Calculated properties

| compound | system | method | remark | thermodynamic energy threshold E$_{thr}$ at 0 K [eV] |
|---|---|---|---|---|
| gas-phase dissociative electron attachment e⁻ + La(OMe)2 → La(OMe) + OCH3⁻ | - | ωB97M-V//ωB97X-D3(BJ) | not checked against measurements | 3.07 |
| TaF$_2$⁻ + NH$_2$ channel of dissociative attachment to TaF$_2$(NH$_2$) in the gas phase | - | CCSD(T)//ωB97X-D3(BJ) | not checked against measurements; a ground state's spin is unsure | 3.07 |
| gas-phase dissociative ionization e⁻ + NbO(OMe)2 → NbO(OMe) + OCH3⁺ (rearranged) + 2 e⁻ | - | B2GP-PLYP-D3(BJ)//ωB97X-D3(BJ) | not checked against measurements | 12.16 |
| gas-phase dissociative electron attachment e⁻ + AlCl(OtBu) → AlCl⁻ + OtBu | - | PBE0-D3(BJ)//ωB97X-D3(BJ) | not checked against measurements | 2.61 |
| the gas-phase dissociative electron attachment e⁻ + GeCl2(NH2)2 → GeCl2(NH2)⁻ + NH2 | - | PBE0-D3(BJ)//ωB97X-D3(BJ) | not checked against measurements | 0.50 |
| ion-pair dissociation of gaseous Rh(SiH$_3$) into Rh⁺ and SiH$_3$⁻ by electron impact | - | r2SCAN-D4//ωB97X-D3(BJ) | not checked against measurements; an atom's spin-orbit lowering may be too small | 9.30 |
| gas-phase ion-pair formation e⁻ + MeC≡CMe → CH3CC⁻ + CH3⁺ + e⁻ | parent molecule: 2-butyne | B2GP-PLYP-D3(BJ)//ωB97X-D3(BJ) | not checked against measurements | 12.43 |
| gas-phase DI channel e⁻ + SbH$_2$F → 2e⁻ + SbH$_2$⁺ + F | - | B2GP-PLYP-D3(BJ)//ωB97X-D3(BJ) | not checked against measurements | 12.91 |
| gas-phase dissociative ionization e⁻ + IrMe(CO) → IrMe + CO⁺ + 2 e⁻ | - | r2SCAN-D4//ωB97X-D3(BJ) | not checked against measurements; includes a large, rough spin-orbit shift | 16.45 |
| the gas-phase dissociative electron attachment e⁻ + WO2(OH)2 → WO(OH)2 + O⁻ | - | CCSD(T)//ωB97X-D3(BJ) | not checked against measurements | 5.59 |
| gas-phase dissociative ionization e⁻ + InMe(nPr) → InMe + nPr⁺ (rearranged) + 2 e⁻ | - | CCSD(T)//ωB97X-D3(BJ) | not checked against measurements | 8.18 |
| the gas-phase dissociative electron attachment e⁻ + CF2=CFCH=CH2 → CH2CHCFCF⁻ + F | parent molecule: 1,1,2-trifluoro-1,3-butadiene | r2SCAN-D4//ωB97X-D3(BJ) | not checked against measurements | 3.24 |
| I atom elimination from TaI$_4$ upon gas-phase electron capture to leave the TaI$_3$⁻ anion | - | PBE0-D3(BJ)//ωB97X-D3(BJ) | not checked against measurements | 1.21 |
| gas-phase DI channel e⁻ + SnOI → 2e⁻ + SnO⁺ + I | - | B2GP-PLYP-D3(BJ)//ωB97X-D3(BJ) | not checked against measurements | 10.33 |
| gas-phase dissociative ionization e⁻ + GaH(OMe)2 → GaH(OMe)⁺ + OCH3 + 2 e⁻ | - | B2GP-PLYP-D3(BJ)//ωB97X-D3(BJ) | not checked against measurements | 10.93 |
| gas-phase DI channel e⁻ + OsI$_2$ → 2e⁻ + OsI⁺ + I | - | r2SCAN-D4//ωB97X-D3(BJ) | not checked against measurements; includes a large, rough spin-orbit shift | 11.18 |
| the gas-phase dissociative ionization e⁻ + InClI2 → InClI + I⁺ + 2 e⁻ | - | PBE0-D3(BJ)//ωB97X-D3(BJ) | not checked against measurements | 12.92 |
| gas-phase dissociative ionization e⁻ + MgCl(OiPr) → MgCl + OiPr⁺ (rearranged) + 2 e⁻ | - | ωB97M-V//ωB97X-D3(BJ) | not checked against measurements | 9.68 |
| C–Cl bond scission on electron attachment to gas-phase CCl giving C⁻ and neutral Cl | - | CCSD(T)//ωB97X-D3(BJ) | not checked against measurements | 2.83 |
| Cl⁺ fragment ion production via e⁻ + SiCl(NH$_3$) → Si(NH$_3$) + Cl⁺ + 2e⁻ in the gas phase | - | ωB97M-V//ωB97X-D3(BJ) | not checked against measurements | 17.39 |
| gas-phase dissociative ionization e⁻ + HfCpF → HfCp + F⁺ + 2 e⁻ | - | PBE0-D3(BJ)//ωB97X-D3(BJ) | not checked against measurements | 24.25 |
| gas-phase ion-pair formation e⁻ + SiF3(OEt) → SiF2(OEt)⁺ + F⁻ + e⁻ | - | ωB97M-V//ωB97X-D3(BJ) | not checked against measurements | 11.31 |
| the gas-phase dissociative ionization e⁻ + GeHEt2 → GeEt2 + H⁺ + 2 e⁻ | - | ωB97M-V//ωB97X-D3(BJ) | not checked against measurements | 15.71 |
| gas-phase dissociative ionization e⁻ + Mo(NtBu)H → Mo(NtBu) + H⁺ + 2 e⁻ | - | PBE0-D3(BJ)//ωB97X-D3(BJ) | not checked against measurements; a ground state's spin is unsure | 16.81 |